MACE-MPA-0+D3(BJ) (machine-learned potential) run on Sr4CaO5 (strontium calcium oxide) (space group I4/m, #87) finished: minimum optical phonon frequency ω_min at the Γ point (imaginary modes negative) = 129.4 cm-1
PBEsol run on Li2AcBS4 (space group I-42m, #121) finished: minimum optical phonon frequency ω_min at the Γ point (imaginary modes negative) = 111.7 cm-1
PET-OMat-S (machine-learned potential) run on SrNi2Ga2 intermetallic (space group Fddd, #70) finished: minimum optical phonon frequency ω_min at the Γ point (imaginary modes negative) = 52.55 cm-1
rVV10 run on Lu2CAt2 (space group P-3m1) finished: minimum optical phonon frequency ω_min at the Γ point (imaginary modes negative) = 41.43 cm-1
PBEsol run on LaScAgGa intermetallic (space group F-43m, #216) finished: minimum optical phonon frequency ω_min at the Γ point (imaginary modes negative) = 73.54 cm-1
PET-MAD-S 1.6 (machine-learned potential) run on BeZnSn2As4 (beryllium zinc tin arsenide) (space group I-42m, #121) finished: minimum optical phonon frequency ω_min at the Γ point (imaginary modes negative) = 75.23 cm-1
PET-OMat-S (machine-learned potential) run on MgLa3Al (space group Cmcm) finished: minimum optical phonon frequency ω_min at the Γ point (imaginary modes negative) = 35.93 cm-1
PBEsol run on Mg3YCu3 intermetallic (space group P6_3/m, #176) finished: minimum optical phonon frequency ω_min at the Γ point (imaginary modes negative) = 48.27 cm-1
PBEsol run on MgRuNiGa intermetallic (space group F-43m, #216) finished: minimum optical phonon frequency ω_min at the Γ point (imaginary modes negative) = 186.4 cm-1
MACE-MPA-0 (machine-learned potential) run on Mg2AgAlS4 (magnesium silver aluminum sulfide) (space group I-42m, #121) finished: minimum optical phonon frequency ω_min at the Γ point (imaginary modes negative) = 58.96 cm-1
PBEsol run on BiSb3Te6 (space group P21/m) finished: minimum optical phonon frequency ω_min at the Γ point (imaginary modes negative) = 17.07 cm-1
MACE-MPA-0 (machine-learned potential) run on Ta2MoCo9 intermetallic (space group P-3m1, #164) finished: minimum optical phonon frequency ω_min at the Γ point (imaginary modes negative) = 91.76 cm-1
PBEsol run on Ta4FeZn intermetallic (space group P4/mcc, #124) finished: minimum optical phonon frequency ω_min at the Γ point (imaginary modes negative) = 68.57 cm-1
PBEsol run on ScCoCuIn intermetallic (space group F-43m, #216) finished: minimum optical phonon frequency ω_min at the Γ point (imaginary modes negative) = 121.7 cm-1
SevenNet-0 (machine-learned potential) run on Ba2MgF6 (barium magnesium fluoride) (space group I4/mmm, #139) finished: minimum optical phonon frequency ω_min at the Γ point (imaginary modes negative) = 63.24 cm-1
PET-OMat-S (machine-learned potential) run on WRu12 (space group Im-3) finished: minimum optical phonon frequency ω_min at the Γ point (imaginary modes negative) = 109.1 cm-1
PET-OMat-S (machine-learned potential) run on Co4PtNi (space group P6/mmm) finished: minimum optical phonon frequency ω_min at the Γ point (imaginary modes negative) = 81.02 cm-1
SevenNet-l3i5 (machine-learned potential) run on Li4BaAs2 (lithium barium arsenide) (space group R-3m, #166) finished: minimum optical phonon frequency ω_min at the Γ point (imaginary modes negative) = 71.37 cm-1
PBEsol run on IrGe4 (iridium germanide) (space group Ccce, #68) finished: minimum optical phonon frequency ω_min at the Γ point (imaginary modes negative) = 71.24 cm-1
PBEsol run on YScCu2O4 (yttrium scandium copper oxide) (space group P-3m1, #164) finished: minimum optical phonon frequency ω_min at the Γ point (imaginary modes negative) = 42.48 cm-1
r²SCAN run on Hf2FeCu intermetallic (space group P4/mmm, #123) finished: minimum optical phonon frequency ω_min at the Γ point (imaginary modes negative) = 81.51 cm-1
PBEsol run on Ba8Sr6Ir intermetallic (space group R-3, #148) finished: minimum optical phonon frequency ω_min at the Γ point (imaginary modes negative) = 39.58 cm-1
r²SCAN run on Sr5N2S2 (space group C2/m, #12) finished: minimum optical phonon frequency ω_min at the Γ point (imaginary modes negative) = 62.70 cm-1
SevenNet-l3i5 (machine-learned potential) run on RuNbO4 (ruthenium niobium oxide) (space group I4_1md, #109) finished: minimum optical phonon frequency ω_min at the Γ point (imaginary modes negative) = 119.1 cm-1